Calculated properties

crystal	case	functional	result
the gas-phase ligand exchange CuI + AlH(CH3)2 → CuH + Al(CH3)2I	-	ωB97X-D3(BJ)	distance between the Cu and I atoms of the reacting bond in the first reactant 2.37 Å; Cu–I Mayer bond order in the first reactant (reacting bond) 1.04; Hirshfeld partial charge on the Cu atom of the first reactant 0.36 e; length of the reacting Al–H bond in the second reactant 1.59 Å; second-reactant Mayer bond order for the Al–H bond that undergoes reaction 0.94; Al Hirshfeld charge (reactant 2) 0.55 e
transition state for the gas-phase silylation reaction CuI + Si2Cl6 → Cu(SiCl3) + SiCl3I	S = 0 pathway	ωB97X-D3(BJ)	bond-breaking Cu···I distance 2.39 Å; Mayer bond order of the breaking Cu–I bond 0.91; breaking Si–Si bond length 3.35 Å; Mayer bond order (MBO) of the Si–Si bond being broken 0.11; interatomic distance R(Cu-Si) of the incipient bond 2.24 Å; Cu–Si Mayer bond order (forming bond) 0.78